{"formula": "Cu3TiO4", "sg": "P2/m", "xc": "r²SCAN+U", "formation energy [eV per atom]": -1.6}
{"formula": "KIn2F7", "sg": "Immm", "xc": "DFT-r2SCAN", "formation energy [eV per atom]": -2.9}